DFT results

We ran r2SCAN+rVV10 on C6H18N16O6 in #2 and found that its minimum hydrogen–oxygen bond distance d_min is 0.96 Å, its minimum hydrogen–nitrogen bond distance d_min is 1.01 Å, its minimum oxygen–nitrogen bond distance d_min is 1.23 Å, its minimum carbon–nitrogen bond distance d_min is 1.33 Å and its nearest-neighbour spacing d(N–N) is 1.33 Å.
We ran r2SCAN on TiAg4Zn5 in P4/mmm and found that its minimum silver–zinc bond distance d_min is 2.75 Å and its minimum titanium–zinc bond distance d_min is 2.78 Å.
We ran r2SCAN on Ba3Pt3Zn2 in Cmcm and found that its minimum platinum–zinc bond distance d_min is 2.57 Å and its minimum barium–platinum bond distance d_min is 3.19 Å.
We ran r2SCAN on Li2AgRuF8 in #65 and found that its minimum ruthenium–fluorine bond distance d_min is 1.87 Å, its minimum lithium–fluorine bond distance d_min is 1.92 Å and its minimum silver–fluorine bond distance d_min is 2.07 Å.
When Na3Sr2EuSb2As in #38 is calculated with r2SCAN+rVV10, the minimum sodium–arsenic bond distance d_min is 3.01 Å, the minimum sodium–antimony bond distance d_min is 3.15 Å, the minimum europium–arsenic bond distance d_min is 3.18 Å and the minimum strontium–arsenic bond distance d_min is 3.27 Å.
When Bi2MgSnO6 in #146 is calculated with r2SCAN, the minimum tin–oxygen bond distance d_min is 2.03 Å, the minimum magnesium–oxygen bond distance d_min is 2.05 Å and the minimum bismuth–oxygen bond distance d_min is 2.27 Å.
We ran r2SCAN on Na3AuH4 in Pmn21 and found that its minimum gold–hydrogen bond distance d_min is 1.72 Å and its minimum sodium–hydrogen bond distance d_min is 2.19 Å.
We ran r2SCAN on Ca2AlTiO6 in P21/c and found that its minimum aluminum–oxygen bond distance d_min is 1.88 Å, its minimum titanium–oxygen bond distance d_min is 1.94 Å and its minimum calcium–oxygen bond distance d_min is 2.41 Å.
We ran r2SCAN on BaLa2Ga6 in #191 and found that its nearest-neighbour spacing d(Ga–Ga) is 2.44 Å, its minimum lanthanum–gallium bond distance d_min is 3.41 Å and its minimum barium–gallium bond distance d_min is 3.45 Å.
When YVMnGe2 in #119 is calculated with r2SCAN, the nearest-neighbour spacing d(Ge–Ge) is 2.49 Å, the minimum manganese–germanium bond distance d_min is 2.53 Å, the minimum vanadium–germanium bond distance d_min is 2.53 Å and the minimum yttrium–germanium bond distance d_min is 3.11 Å.
When V4Cr2C3S3 in #15 is calculated with r2SCAN, the minimum chromium–carbon bond distance d_min is 2.08 Å, the minimum vanadium–carbon bond distance d_min is 2.08 Å and the minimum chromium–sulfur bond distance d_min is 2.44 Å.
When Ba3Fe2TiO9 in #164 is calculated with r2SCAN+U, the minimum iron–oxygen bond distance d_min is 1.98 Å, the minimum titanium–oxygen bond distance d_min is 1.99 Å and the minimum barium–oxygen bond distance d_min is 2.80 Å.
When CaMn4Sb12 in Im-3 is calculated with r2SCAN, the minimum manganese–antimony bond distance d_min is 2.73 Å and the minimum calcium–antimony bond distance d_min is 3.57 Å.
When BaCaLa2Ir in P4/mmm is calculated with r2SCAN, the minimum lanthanum–iridium bond distance d_min is 2.84 Å, the minimum calcium–iridium bond distance d_min is 3.00 Å and the minimum barium–calcium bond distance d_min is 4.01 Å.
When Sc12Ni6Al in #204 is calculated with r2SCAN, the nearest-neighbour spacing d(Ni–Ni) is 2.33 Å, the minimum scandium–nickel bond distance d_min is 2.45 Å and the minimum scandium–aluminum bond distance d_min is 3.16 Å.
We ran r2SCAN on mu-Nb6Fe7 in #166 and found that its nearest-neighbour spacing d(Fe–Fe) is 2.45 Å, its nearest-neighbour spacing d(Nb–Nb) is 2.54 Å and its minimum niobium–iron bond distance d_min is 2.74 Å.
We ran r2SCAN on Cs4Au2Te in I-42d and found that its minimum cesium–gold bond distance d_min is 3.72 Å and its minimum cesium–tellurium bond distance d_min is 3.73 Å.
When Rb4Y3UTe8 in #166 is calculated with r2SCAN+rVV10, the minimum yttrium–tellurium bond distance d_min is 3.11 Å, the minimum uranium–tellurium bond distance d_min is 3.17 Å and the minimum rubidium–tellurium bond distance d_min is 3.58 Å.
We ran r2SCAN on VCrP4 in #8 and found that its nearest-neighbour spacing d(P–P) is 2.21 Å, its minimum chromium–phosphorus bond distance d_min is 2.34 Å and its minimum vanadium–phosphorus bond distance d_min is 2.40 Å.
When PbFePuO5 in #15 is calculated with r2SCAN+U, the minimum iron–oxygen bond distance d_min is 1.87 Å, the minimum plutonium–oxygen bond distance d_min is 2.11 Å and the minimum lead–oxygen bond distance d_min is 2.41 Å.
We ran r2SCAN+rVV10 on Sr6P2NSe in #14 and found that its minimum strontium–nitrogen bond distance d_min is 2.59 Å, its minimum strontium–selenium bond distance d_min is 3.00 Å and its minimum strontium–phosphorus bond distance d_min is 3.06 Å.
When CuAu2F6 in C2/c is calculated with r2SCAN, the minimum copper–fluorine bond distance d_min is 1.89 Å and the minimum gold–fluorine bond distance d_min is 1.93 Å.
We ran r2SCAN+rVV10 on C10H14ClMnN5O5 in P-1 and found that its minimum oxygen–hydrogen bond distance d_min is 0.97 Å, its minimum carbon–hydrogen bond distance d_min is 1.08 Å, its nearest-neighbour spacing d(N–N) is 1.17 Å, its minimum oxygen–nitrogen bond distance d_min is 1.31 Å, its nearest-neighbour spacing d(C–C) is 1.37 Å and its minimum hydrogen–chlorine bond distance d_min is 2.08 Å.
When Cd2RhNpO8 in #65 is calculated with r2SCAN, the minimum rhodium–oxygen bond distance d_min is 1.85 Å, the minimum neptunium–oxygen bond distance d_min is 1.93 Å and the minimum cadmium–oxygen bond distance d_min is 2.22 Å.